DFT results

Task: estimate the r2SCAN+rVV10 result for MoCl5 adsorbed on a full inhibitor layer of butanethiol (bound by BuSH + OH* → C4H9S* + H2O; 3.8 per nm²), less one molecule per cell, on non-crystalline RuO2 skin on Ru(0001) carrying 3.8 OH groups per nm² (native oxide of ruthenium, modelled) (supercell area of 1.57 nm²) (remark: it binds more strongly between the inhibitors; one patch of a glass that a learned potential made; the adsorbed precursor is ionized, so this holds only at about one per cell; the reference layer relaxed to a lower form).
Answer: closest Cl···S contact, Cl of the molecule to S of an inhibitor 3.37 Å, h(Mo) of the precursor above the uppermost heavy atom of the unperturbed layer 1.4 Å and Bader net charge of the adsorbate -0.49 e